First-principles data

[r²SCAN with HSE06 band edges] CuSCN in P63mc, O on N's site: charge-state transition level (0/−) referenced to the VBM = 1.55 eV, charge-state transition level (0/−) under the CBM = 1.65 eV
[r²SCAN with HSE06 band edges] Y₄GeO₈ in Pnma, no. 62, N_O center, on the 4c site with fractional coordinates (0.4, 0.25, 0.31): charge-state transition level (3+/2+) referenced to the VBM = 0.62 eV, charge-state transition level (3+/2+) under the CBM = 4.39 eV, charge-state transition level (2+/+) referenced to the VBM = 1.02 eV, charge-state transition level (2+/+) under the CBM = 3.99 eV, charge-state transition level (+/0) referenced to the VBM = 1.49 eV, charge-state transition level (+/0) under the CBM = 3.51 eV
[r²SCAN] cubic GaAs, O_As-In_Ga: charge-state transition level (+/−) referenced to the VBM = 0.61 eV
[r²SCAN] (112̄1) ErPtIn surface in P6̄2m, no. 189, PtIn-terminated, with Er beneath and, on the other side, terminated by 2 Pt, with 2 Er beneath: averaged surface energy E_surf = 1.20 J/m2, average of the principal surface stresses (mean of both faces, tension positive) = 1.4 N/m
[r²SCAN with HSE06 band edges] NdB₃O₆ in C2/c, no. 15, Cl_O center, 8f (0.2, 0.41, 0.5), growth conditions giving the lowest defect formation energy: ΔH_f (E_F = E_VBM + E_g/2) = 1.93 eV
[r²SCAN+rVV10] (111) β-SnSe surface in Cmcm, no. 63, SnSe-terminated, with SnSe beneath: mean in-plane tensile surface stress = -0.5 N/m
[HSE] ZnGa2O4 in Imma, Zn vacancy (remark: further charges may be stable): charge-state transition level (0/2−) referenced to the VBM = 0.99 eV, charge-state transition level (0/2−) under the CBM = 2.37 eV
[r²SCAN] CdZnSi₂As₄ in I4̄, no. 82, Cd/Zn site exchange, charge: 0: energy required to interchange two atoms on nearby lattice sites = -0.05 eV
[r²SCAN+rVV10 with HSE06 band edges] BiF₅ in I4/m, no. 87, Hf_Bi center: number of unpaired electrons per defect of charge +1 = 0.00, number of unpaired electrons per defect of charge 0 = 1, number of unpaired electrons per defect of charge -1 = 0.00
[HSE] Sr₅Mo₂N₇ in P1̄, no. 2, Si_N center, Wyck. 2i, x/a = 0.03, y/b = 0.55, z/c = 0.82: charge-state transition level (0/−) referenced to the VBM = 0.79 eV, charge-state transition level (0/−) under the CBM = 1.29 eV
[r²SCAN] Nb₃Ga₂ in P4/mbm, no. 127, V_Ga[0] center, Ga-rich conditions: E_f (unrelaxed) = 3.71 eV, change in total magnetization = 0.0 μB
[r²SCAN+rVV10] HfTa₂Te₆ in C2/m, no. 12: net moment μ_net of the free-standing layer = 1.05 μB per formula unit, monolayer thickness excluding van der Waals radii = 3.71 Å, interlayer d-spacing of the bulk = 6.83 Å, nearest atom-pair distance across the interlayer gap = 3.90 Å